Calculated properties

niobium(III) oxide (0001) (R-3, No. 148), 9.6-Å-thick slab
functional: N12-SX
electron affinity (EA): 4.07 eV

BaPdInSn2, (100)-oriented film, ≈10-Å-thick layer with the outermost In substituted by Cd, indices in the ordered crystal's lattice basis
functional: HSE06
remark: doubtful
near-Fermi-level density of states (DOS, window half-width ≈ 0.2 eV): 0.290 states/eV per atom

BaCaZn (I4mm, No. 107)
functional: vdW-DF3-opt2
near-Fermi-level density of states (DOS, window half-width ≈ 0.2 eV): 1.012 states/eV per atom
Fermi velocity averaged over the Fermi surface: 3.546 10⁵ m/s

Pt5S8Se2 (P-3m1, No. 164)
functional: HSE06+D3(BJ)
remark: doubtful: it relaxed to a cell whose proportions differ from the given one's by over 8%
calculated largest energy gap near the Fermi level: 0.329 eV
calculated electronic gap between occupied and empty levels: 0.329 eV

PdNiSi2 (P21/m)
functional: PBEsol
ΔHf: -0.59 eV/atom

FeAsO4 (P-1), Co substituting for Fe, 1 in 10
functional: r²SCAN
net μ_spin per cell: 1 Bohr magnetons
highest spin magnetic moment among all atomic sites: 3.949 Bohr magnetons

Ir2MnTe6 (010) (C2/m, No. 12), 7.9-Å-thick slab
functional: PBEsol
net spin moment: 0.27 μB/atom

MgZn4Se4Te (010) (Imm2, No. 44), 8.2-Å-thick slab
functional: HSE12
calculated band-gap energy: 2.91 eV

ZrIn2Al (I4/mmm, No. 139)
functional: HSE06
calculated band-gap energy: 0.00 eV

Zr6PdSe2, (10-10)-oriented film, ≈13-Å-thick layer with the outermost Zr substituted by Hf, indices in the ordered crystal's lattice basis
functional: PBEsol
near-Fermi-level density of states (DOS, window half-width ≈ 0.2 eV): 0.941 states/eV per atom

bixbyite lanthanum oxide, Cd substitutional on La (site 1 of 2), sublattice concentration 1/16
functional: r2SCAN+D3(BJ)
net μ_spin per cell: 1 Bohr magnetons
highest spin magnetic moment among all atomic sites: 0.139 Bohr magnetons

Ca4In2Ga2P3N (I4mm)
functional: MACE-MPA-0 (machine-learned potential)
mean atomic volume: 22.9 Å^3/atom